Calculated properties

- grain boundary diffusion of O along the Σ5 (310)[001] symmetric tilt grain boundary in fcc Ag: r2SCAN (remark: this method missed its lab check) energy of the segregated solute minus that at its most stable site in bulk Ag -0.70 eV